Calculated properties

Compound & System & Functional & Remark & Result \\
\hline
pair of neutral Ar and Hf atoms in vacuum & zero of energy at infinitely separated atoms, lowest electronic state obtained & scalar-relativistic PBE0 & not checked against measurements; lacks spin-orbit coupling, which matters here & interaction energy (1 Å apart) 141.2 eV; interaction energy (1.1 Å apart) 94.10 eV; interaction energy (1.2 Å apart) 63.07 eV; interaction energy (1.3 Å apart) 43.03 eV; interaction energy (1.4 Å apart) 29.66 eV; interaction energy (1.5 Å apart) 20.55 eV \\
an isolated pair of neutral Ne and Pb atoms & lowest electronic state found, relative to the separate atoms & scalar-relativistic CCSD(T) & not checked against measurements & interaction energy (0.8 Å apart) 261.8 eV \\
an isolated pair of neutral Al and Kr atoms & lowest electronic state found, relative to the separate atoms & scalar-relativistic CCSD(T) & not checked against measurements & interaction energy (1.3 Å apart) 33.91 eV; interaction energy (1.4 Å apart) 23.58 eV; interaction energy (1.5 Å apart) 16.41 eV; interaction energy (1.6 Å apart) 11.48 eV; interaction energy (1.8 Å apart) 5.762 eV; interaction energy (2 Å apart) 3.017 eV \\
pair of neutral K and In atoms in vacuum & zero of energy at infinitely separated atoms, lowest electronic state obtained & scalar-relativistic Hartree-Fock & not checked against measurements & interaction energy (2 Å apart) 5.522 eV; interaction energy (2.2 Å apart) 3.104 eV; interaction energy (2.4 Å apart) 1.739 eV; interaction energy (2.6 Å apart) 0.967 eV; interaction energy (2.8 Å apart) 0.537 eV; interaction energy (3 Å apart) 0.148 eV \\
pair of neutral S and Ba atoms in vacuum & zero of energy at infinitely separated atoms, lowest electronic state obtained & scalar-relativistic LDA & not checked against measurements & interaction energy (2 Å apart) -2.416 eV; interaction energy (2.2 Å apart) -4.594 eV \\
an isolated pair of neutral He and O atoms & lowest electronic state found, relative to the separate atoms & scalar-relativistic Hartree-Fock & not checked against measurements & interaction energy (0.25 Å apart) 277.0 eV; interaction energy (0.3 Å apart) 180.2 eV; interaction energy (0.35 Å apart) 119.6 eV; interaction energy (0.4 Å apart) 80.55 eV; interaction energy (0.45 Å apart) 54.97 eV; interaction energy (0.5 Å apart) 38.00 eV \\
an isolated pair of neutral Sc and Sb atoms & lowest electronic state found, relative to the separate atoms & scalar-relativistic Hartree-Fock & not checked against measurements & interaction energy (2 Å apart) 4.705 eV; interaction energy (2.2 Å apart) 2.138 eV; interaction energy (2.4 Å apart) 0.791 eV \\
pair of neutral Ti and Fe atoms in vacuum & zero of energy at infinitely separated atoms, lowest electronic state obtained & scalar-relativistic r2SCAN & not checked against measurements & interaction energy (0.5 Å apart) 1045.9 eV; interaction energy (0.6 Å apart) 528.8 eV; interaction energy (0.7 Å apart) 277.0 eV \\
an isolated pair of neutral Cs and Ir atoms & lowest electronic state found, relative to the separate atoms & scalar-relativistic LDA & not checked against measurements; lacks spin-orbit coupling, which matters here & interaction energy (2 Å apart) -1.157 eV; interaction energy (2.2 Å apart) -2.546 eV; interaction energy (2.4 Å apart) -2.988 eV \\
pair of neutral Sc and W atoms in vacuum & zero of energy at infinitely separated atoms, lowest electronic state obtained & scalar-relativistic PBE0 & not checked against measurements; lacks spin-orbit coupling, which matters here & interaction energy (1 Å apart) 133.3 eV; interaction energy (1.1 Å apart) 82.31 eV; interaction energy (1.2 Å apart) 50.65 eV; interaction energy (1.3 Å apart) 30.37 eV; interaction energy (1.4 Å apart) 17.55 eV; interaction energy (1.5 Å apart) 9.660 eV \\
pair of neutral Sc and Sr atoms in vacuum & zero of energy at infinitely separated atoms, lowest electronic state obtained & scalar-relativistic r2SCAN & not checked against measurements & interaction energy (2 Å apart) 2.989 eV; interaction energy (2.2 Å apart) 1.426 eV; interaction energy (2.4 Å apart) 0.630 eV; interaction energy (2.6 Å apart) 0.102 eV; interaction energy (2.8 Å apart) -0.310 eV; interaction energy (3 Å apart) -0.508 eV \\
an isolated pair of neutral Ni and Zr atoms & lowest electronic state found, relative to the separate atoms & scalar-relativistic PBE0 & not checked against measurements & interaction energy (0.25 Å apart) 11321.7 eV; interaction energy (0.3 Å apart) 7323.5 eV; interaction energy (0.35 Å apart) 4885.3 eV; interaction energy (0.4 Å apart) 3406.1 eV; interaction energy (0.45 Å apart) 2429.3 eV; interaction energy (0.5 Å apart) 1770.5 eV \\
pair of neutral O and Xe atoms in vacuum & zero of energy at infinitely separated atoms, lowest electronic state obtained & scalar-relativistic r2SCAN & not checked against measurements & interaction energy (1.8 Å apart) 0.473 eV; interaction energy (2 Å apart) 0.434 eV; interaction energy (2.2 Å apart) 0.435 eV; interaction energy (2.4 Å apart) 0.127 eV; interaction energy (2.6 Å apart) -0.002 eV; interaction energy (2.8 Å apart) -0.046 eV \\
pair of neutral Xe and Pt atoms in vacuum & zero of energy at infinitely separated atoms, lowest electronic state obtained & scalar-relativistic Hartree-Fock & not checked against measurements & interaction energy (0.9 Å apart) 554.6 eV; interaction energy (1 Å apart) 353.8 eV; interaction energy (1.1 Å apart) 225.9 eV \\
pair of neutral Rb and Te atoms in vacuum & zero of energy at infinitely separated atoms, lowest electronic state obtained & scalar-relativistic ωB97M-V & not checked against measurements & interaction energy (0.7 Å apart) 976.6 eV; interaction energy (0.8 Å apart) 593.8 eV; interaction energy (0.9 Å apart) 373.6 eV; interaction energy (1 Å apart) 245.5 eV; interaction energy (1.1 Å apart) 166.9 eV; interaction energy (1.2 Å apart) 115.6 eV \\
an isolated pair of neutral Se and Sn atoms & lowest electronic state found, relative to the separate atoms & scalar-relativistic LDA & not checked against measurements & interaction energy (0.7 Å apart) 827.3 eV; interaction energy (0.8 Å apart) 504.1 eV; interaction energy (0.9 Å apart) 306.1 eV; interaction energy (1 Å apart) 188.4 eV; interaction energy (1.1 Å apart) 118.4 eV; interaction energy (1.2 Å apart) 75.44 eV \\
pair of neutral Ar and Rh atoms in vacuum & zero of energy at infinitely separated atoms, lowest electronic state obtained & scalar-relativistic MP2 & not checked against measurements & interaction energy (0.3 Å apart) 5727.9 eV; interaction energy (0.35 Å apart) 3956.9 eV; interaction energy (0.4 Å apart) 2747.7 eV; interaction energy (0.45 Å apart) 1971.1 eV; interaction energy (0.5 Å apart) 1453.9 eV; interaction energy (0.6 Å apart) 840.7 eV \\
pair of neutral Al and Hf atoms in vacuum & zero of energy at infinitely separated atoms, lowest electronic state obtained & scalar-relativistic Hartree-Fock & not checked against measurements; lacks spin-orbit coupling, which matters here & interaction energy (0.9 Å apart) 177.3 eV; interaction energy (1 Å apart) 117.2 eV; interaction energy (1.1 Å apart) 77.84 eV; interaction energy (1.2 Å apart) 52.26 eV; interaction energy (1.3 Å apart) 35.10 eV; interaction energy (1.4 Å apart) 23.80 eV \\
pair of neutral Ne and Si atoms in vacuum & zero of energy at infinitely separated atoms, lowest electronic state obtained & scalar-relativistic ωB97M-V & not checked against measurements & interaction energy (2.4 Å apart) 0.117 eV; interaction energy (2.6 Å apart) 0.039 eV; interaction energy (2.8 Å apart) 0.004 eV \\
pair of neutral V and Tl atoms in vacuum & zero of energy at infinitely separated atoms, lowest electronic state obtained & scalar-relativistic r2SCAN & not checked against measurements & interaction energy (0.3 Å apart) 10357.6 eV; interaction energy (0.35 Å apart) 6914.1 eV; interaction energy (0.4 Å apart) 4724.1 eV; interaction energy (0.45 Å apart) 3333.6 eV; interaction energy (0.5 Å apart) 2422.7 eV; interaction energy (0.6 Å apart) 1342.4 eV \\
pair of neutral Be and F atoms in vacuum & zero of energy at infinitely separated atoms, lowest electronic state obtained & scalar-relativistic ωB97M-V & not checked against measurements & interaction energy (0.25 Å apart) 569.3 eV; interaction energy (0.3 Å apart) 382.4 eV; interaction energy (0.35 Å apart) 271.2 eV; interaction energy (0.4 Å apart) 202.2 eV; interaction energy (0.45 Å apart) 156.9 eV; interaction energy (0.5 Å apart) 121.9 eV \\
pair of neutral Zr and Cd atoms in vacuum & zero of energy at infinitely separated atoms, lowest electronic state obtained & scalar-relativistic LDA & not checked against measurements & interaction energy (1.3 Å apart) 59.45 eV; interaction energy (1.4 Å apart) 39.90 eV; interaction energy (1.5 Å apart) 26.97 eV; interaction energy (1.6 Å apart) 18.20 eV; interaction energy (1.8 Å apart) 8.005 eV; interaction energy (2 Å apart) 3.119 eV \\
an isolated pair of neutral Br and Nb atoms & lowest electronic state found, relative to the separate atoms & scalar-relativistic Hartree-Fock & not checked against measurements & interaction energy (0.3 Å apart) 9051.4 eV; interaction energy (0.35 Å apart) 6050.2 eV; interaction energy (0.4 Å apart) 4212.2 eV; interaction energy (0.45 Å apart) 3065.4 eV; interaction energy (0.5 Å apart) 2230.3 eV; interaction energy (0.6 Å apart) 1189.6 eV \\
pair of neutral Fe and Xe atoms in vacuum & zero of energy at infinitely separated atoms, lowest electronic state obtained & scalar-relativistic r2SCAN & not checked against measurements & interaction energy (0.3 Å apart) 8680.5 eV; interaction energy (0.35 Å apart) 5863.7 eV; interaction energy (0.4 Å apart) 4112.9 eV; interaction energy (0.45 Å apart) 2948.8 eV; interaction energy (0.5 Å apart) 2110.4 eV; interaction energy (0.6 Å apart) 1135.6 eV \\
pair of neutral Ag and In atoms in vacuum & zero of energy at infinitely separated atoms, lowest electronic state obtained & scalar-relativistic MP2 & not checked against measurements & interaction energy (0.9 Å apart) 405.1 eV; interaction energy (1 Å apart) 261.7 eV; interaction energy (1.1 Å apart) 171.5 eV; interaction energy (1.2 Å apart) 112.5 eV; interaction energy (1.3 Å apart) 72.76 eV; interaction energy (1.4 Å apart) 46.41 eV \\
pair of neutral Fe and Kr atoms in vacuum & zero of energy at infinitely separated atoms, lowest electronic state obtained & scalar-relativistic CCSD(T) & not checked against measurements & interaction energy (0.35 Å apart) 4284.0 eV; interaction energy (0.4 Å apart) 2924.4 eV; interaction energy (0.45 Å apart) 2076.0 eV; interaction energy (0.5 Å apart) 1524.7 eV; interaction energy (0.6 Å apart) 860.2 eV; interaction energy (0.7 Å apart) 506.4 eV \\
pair of neutral He and Sr atoms in vacuum & zero of energy at infinitely separated atoms, lowest electronic state obtained & scalar-relativistic CCSD(T) & not checked against measurements & interaction energy (0.7 Å apart) 78.64 eV; interaction energy (0.8 Å apart) 52.09 eV; interaction energy (0.9 Å apart) 35.94 eV; interaction energy (1 Å apart) 25.37 eV; interaction energy (1.1 Å apart) 18.04 eV; interaction energy (1.2 Å apart) 12.82 eV \\
an isolated pair of neutral N and Ti atoms & lowest electronic state found, relative to the separate atoms & scalar-relativistic r2SCAN & not checked against measurements; r2SCAN's free Ti atom has a configuration that isn't the lowest in CCSD(T) & interaction energy (0.7 Å apart) 114.4 eV; interaction energy (0.8 Å apart) 61.67 eV; interaction energy (0.9 Å apart) 32.42 eV; interaction energy (1 Å apart) 16.01 eV; interaction energy (1.1 Å apart) 6.570 eV; interaction energy (1.2 Å apart) 0.965 eV \\
pair of neutral Pd and Bi atoms in vacuum & zero of energy at infinitely separated atoms, lowest electronic state obtained & scalar-relativistic PBE0 & not checked against measurements & interaction energy (0.4 Å apart) 8443.3 eV; interaction energy (0.45 Å apart) 5907.0 eV; interaction energy (0.5 Å apart) 4273.0 eV; interaction energy (0.6 Å apart) 2399.8 eV; interaction energy (0.7 Å apart) 1392.8 eV; interaction energy (0.8 Å apart) 828.1 eV \\
pair of neutral Ne and Cd atoms in vacuum & zero of energy at infinitely separated atoms, lowest electronic state obtained & scalar-relativistic MP2 & not checked against measurements & interaction energy (1.8 Å apart) 3.084 eV; interaction energy (2 Å apart) 1.553 eV; interaction energy (2.2 Å apart) 0.815 eV; interaction energy (2.4 Å apart) 0.434 eV; interaction energy (2.6 Å apart) 0.229 eV; interaction energy (2.8 Å apart) 0.116 eV \\
pair of neutral Kr and Nb atoms in vacuum & zero of energy at infinitely separated atoms, lowest electronic state obtained & scalar-relativistic r2SCAN & not checked against measurements & interaction energy (2.2 Å apart) 1.457 eV; interaction energy (2.4 Å apart) 0.469 eV; interaction energy (2.6 Å apart) 0.082 eV; interaction energy (2.8 Å apart) -0.046 eV \\
pair of neutral C and Al atoms in vacuum & zero of energy at infinitely separated atoms, lowest electronic state obtained & scalar-relativistic MP2 & not checked against measurements & interaction energy (0.7 Å apart) 81.39 eV; interaction energy (0.8 Å apart) 52.69 eV; interaction energy (0.9 Å apart) 35.12 eV; interaction energy (1 Å apart) 23.24 eV; interaction energy (1.1 Å apart) 14.84 eV; interaction energy (1.2 Å apart) 9.013 eV \\